Hf₃NiIr₂ZnGa₂ (space group Amm2) was studied in DFT (r2SCAN), where its electronic density of states at the Fermi level N(E_F) equals 0.64 per eV per atom.